DFT results

La2NiN (lanthanum nickel nitride) in Cmcm
functional: DFT-r2SCAN
current spin polarisation (positive for majority spin): 0.00 %
minimum directional plasma frequency: 1.63 eV
highest Drude plasma frequency along any direction: 4.35 eV
bulk resistivity times mean free path, ρ_0λ: 19.4 10⁻¹⁶ Ω m²
minimum ρλ over the transport axes: 11.8 10⁻¹⁶ Ω m²
resistivity scaling figure of merit ρ_0 × λ (worst axis): 77.4 10⁻¹⁶ Ω m²

AuZn3 in Pm-3n
functional: DFT-r2SCAN
current spin polarisation (positive for majority spin): 0.00 %
minimum directional plasma frequency: 4.73 eV
highest Drude plasma frequency along any direction: 4.73 eV
bulk resistivity times mean free path, ρ_0λ: 17.1 10⁻¹⁶ Ω m²
minimum ρλ over the transport axes: 17.1 10⁻¹⁶ Ω m²
resistivity scaling figure of merit ρ_0 × λ (worst axis): 17.1 10⁻¹⁶ Ω m²

rock-salt gallium telluride in Fm-3m
functional: r2SCAN+rVV10
current spin polarisation (positive for majority spin): 0.00 %
rms Fermi velocity: 12.64 10⁵ m/s
minimum directional plasma frequency: 7.77 eV
bulk resistivity times mean free path, ρ_0λ: 10.3 10⁻¹⁶ Ω m²
minimum ρλ over the transport axes: 10.3 10⁻¹⁶ Ω m²
resistivity scaling figure of merit ρ_0 × λ (worst axis): 10.3 10⁻¹⁶ Ω m²

AgZn3 in P63/mmc
functional: DFT-r2SCAN
current spin polarisation (positive for majority spin): 0.00 %
minimum directional plasma frequency: 8.84 eV
highest Drude plasma frequency along any direction: 8.86 eV
bulk resistivity times mean free path, ρ_0λ: 9.4 10⁻¹⁶ Ω m²
minimum ρλ over the transport axes: 9.2 10⁻¹⁶ Ω m²
resistivity scaling figure of merit ρ_0 × λ (worst axis): 9.5 10⁻¹⁶ Ω m²